Calculated properties

DFT-PBE run on Ba2ZrRuO6 in C2/m finished: net spin moment = 0.20 μ_B/atom
PBE+U run on Cd3Mn2O5 in P-1 finished: net spin moment = 0.00 μ_B/atom
DFT-PBEsol run on FeMn2Pt in Pmmm (remark: not the ground state; doubtful) finished: net spin moment = 0.49 μ_B/atom
DFT-PBEsol run on Co3TlN in Pm-3m, spins ferromagnetic finished: net spin moment = 0.52 μ_B/atom
DFT (r2SCAN) run on SrCaV4O8 in Imm2 finished: net spin moment = 0.57 μ_B/atom
DFT (r2SCAN) run on KV6O15F in Amm2 finished: net spin moment = 0.00 μ_B/atom
DFT-PBEsol run on Sr2TiMnO6 in P4/mmm (remark: not the ground state) finished: net spin moment = 0.30 μ_B/atom
r2SCAN+rVV10 run on L12 Ni3Pt finished: net spin moment = 0.68 μ_B/atom [experiment: saturation moment per atom 0.415 μB (Cu3Au type, 0 K, ordered state)]
DFT (r2SCAN) run on Mg2SmNd in Fm-3m finished: net spin moment = 2.63 μ_B/atom
optB88-vdW run on iron(II) orthogermanate (Fe2GeO4) in Fd-3m finished: net spin moment = 1.14 μ_B/atom
PBE+U run on Eu2Mo3Si4 in P21/c finished: net spin moment = 1.53 μ_B/atom
DFT-PBE run on MoSiO4 in Cmmm finished: net spin moment = 0.00 μ_B/atom